* SrRuF₆ (C2): DFT-r2SCAN single-axis rms displacement u_rms (Sr, 0 K) 0.042 Å, single-axis rms displacement u_rms (Ru, 0 K) 0.038 Å, single-axis rms displacement u_rms (F, 0 K) 0.071 Å
* Ca2Ni0.5Co0.5WO6 (P21/c), random alloy: r2SCAN+U total spin moment per atom 0.00 μB/atom
* ZnSe (P63mc): DFT-r2SCAN hole-polaron mass m_pol 1.2 mₑ
* Pd₅Pt₂Au (C2/m): DFT-r2SCAN EFG Vzz (Pt) -0.91 ×10²¹ V/m², EFG asymmetry parameter η at the Pt site 0.20, EFG Vzz (Au) -6.85 ×10²¹ V/m², EFG asymmetry parameter η at the Au site 0.04, Au quadrupolar coupling constant CQ (absolute value) 90.6 MHz, highest nuclear quadrupole resonance frequency of gold 45.3 MHz
* Sc₄Pd₃Au₂ (C2/m): DFT-r2SCAN EFG Vzz (Au) -9.40 ×10²¹ V/m², EFG asymmetry parameter η at the Au site 0.15, Au quadrupolar coupling constant CQ (absolute value) 124 MHz, highest nuclear quadrupole resonance frequency of gold 62.4 MHz
* Co2Ni3Rh (C2/m): r2SCAN with spin–orbit coupling magnetocrystalline anisotropy K 0.59 MJ/m³, MCA energy 0.050 meV per magnetic atom, anisotropy field 1.2 T, magnetic hardness parameter √(K/(μ₀M_s²)) 0.70, upper bound on (BH)_max 299 kJ/m³
* Co₂Rh₅Ir₂ (C2/m): DFT-r2SCAN Ir quadrupolar coupling constant CQ (absolute value) 70.4 MHz, highest nuclear quadrupole resonance frequency of iridium 35.3 MHz
* amorphous In17Sb13Se70: r2SCAN+rVV10 average coordination number 2.800
* LaAuO₂ (R3̄m): DFT-r2SCAN EFG Vzz (Au) -44.0 ×10²¹ V/m², EFG asymmetry parameter η at the Au site 0.00
* SrSnIrO₆ (P3̄1c): DFT-r2SCAN EFG Vzz (Ir) 2.16 ×10²¹ V/m², EFG asymmetry parameter η at the Ir site 0.37, Ir quadrupolar coupling constant CQ (absolute value) 42.7 MHz, highest nuclear quadrupole resonance frequency of iridium 21.8 MHz
* rhombohedral LaAlO₃ (R3̄c), Si substitutional on Al complexed with a Sr substitutional on La: PBE0 trap level Et − Ev (0/+1) 0.50 eV
* Y₅IrSe₄ (I4/mmm): DFT-r2SCAN EFG Vzz (Ir) 31.8 ×10²¹ V/m², EFG asymmetry parameter η at the Ir site 0.00, Ir quadrupolar coupling constant CQ (absolute value) 628 MHz, highest nuclear quadrupole resonance frequency of iridium 314 MHz
* Ni2Pt8Au (C2/m): r2SCAN with spin–orbit coupling Ni orbital moment for magnetization along the b axis 0.003 μ_B, Au orbital moment for magnetization along the b axis 0.003 μ_B, orbital contribution to the Ni magnetic moment with spins oriented along [0.01 0 1] 0.014 μ_B, orbital contribution to the Au magnetic moment with spins oriented along [0.01 0 1] 0.006 μ_B
* SnSO₄ (P1̄): r2SCAN+rVV10 single-axis rms displacement u_rms (Sn, 298 K) 0.122 Å, single-axis rms displacement u_rms (S, 298 K) 0.104 Å, single-axis rms displacement u_rms (O, 298 K) 0.141 Å
* La₆ScZn₂ (C2/m): DFT-r2SCAN Zn quadrupolar coupling constant CQ (absolute value) 6.53 MHz, highest nuclear quadrupole resonance frequency of zinc 1.90 MHz
* CaHgP₂O₇ (P1̄): DFT-r2SCAN Hg quadrupolar coupling constant CQ (absolute value) 147 MHz, highest nuclear quadrupole resonance frequency of mercury 81.3 MHz
* MgFeNi₂C (P4/mmm): DFT-r2SCAN 66 component of the elastic stiffness tensor in Voigt notation 64.1 GPa
* AgVO₃·H₂O (Pnma), Si substitutional on vanadium, in the growth that favours it most: r2SCAN+rVV10 with HSE06 band edges (remark: further charges may be stable) E_f(q = +1, EF = E_VBM) 3.00 eV, E_f(q = 0, EF = E_VBM) 2.00 eV, E_f(q = -1, EF = E_VBM) 3.34 eV
* BiGaS₃ (Ama2): HSE06 with spin–orbit coupling intrinsic Saa(900 K) -52 μV/K, undoped b-axis Seebeck coefficient at 900 K -837 μV/K, Seebeck coefficient along c at zero doping and T = 900 K -361 μV/K
* 2H beta-GaSe, p-type carriers: r2SCAN with spin–orbit coupling absolute Seebeck coefficient S(T = 900 K) at doping level N = 1e+21 cm⁻³ 59 μV/K
* NbI₃ (C2/c): r2SCAN+rVV10 ΔE_hull 39 meV atom⁻¹, cohesive energy per atom 3.38 eV per atom, crystal density 5.41 g/cc, spin-orbit-corrected formation energy per atom -0.577 eV per atom
* Al₃O₃(PO₄) (R3m): DFT-r2SCAN n (E ⊥ c) 1.677, refractive index for polarisation parallel to the c-axis 1.667
* Y₂Fe₁₅Co₂ (R3̄m): r2SCAN with spin–orbit coupling orbital magnetic moment of yttrium with spins along c -0.008 μ_B, m_orb(Y) for M ∥ a -0.007 μ_B
* orthorhombic perovskite SrHfO₃ (Pnma), Hf self-interstitial: DFT-HSE06 (remark: further charges may be stable) trap level Et − Ev (+2/+4) 4.29 eV, trap depth Ec − Et (+2/+4) 1.57 eV, trap level Et − Ev (0/+2) 4.91 eV, trap depth Ec − Et (0/+2) 0.95 eV, trap level Et − Ev (-1/0) 5.56 eV, trap depth Ec − Et (-1/0) 0.29 eV